## As dangling bond (back-bonded to two Ga and one In) with added F near the Al2O3/In0.5Ga0.5As(110) interface, 0.6 Å inside In0.5Ga0.5As from interface 1, the top In0.5Ga0.5As (110) surface capped by Al2O3
DFT (r2SCAN) results
remark: one site in one model; the defect moves or rebonds away from this site; the site was built around H, so may be tight; a lower structure may be missing; the passivant doesn't stay bonded at the defect; not checked against measurements
binding energy (positive if bound) relative to interstitial F 8.0 Å into the In0.5Ga0.5As (Fermi level at the VBM of In0.5Ga0.5As): 1.81 eV
binding energy (positive if bound) relative to interstitial F 8.0 Å into the In0.5Ga0.5As (Fermi level at mid-gap of In0.5Ga0.5As): 1.81 eV
binding energy (positive if bound) relative to interstitial F 8.0 Å into the In0.5Ga0.5As (Fermi level at the CBM of In0.5Ga0.5As): 1.81 eV